First-principles data

[r²SCANh+SOC] LiGeNO in Pmmn, No. 59: average volume per atom = 8.6 Å^3/atom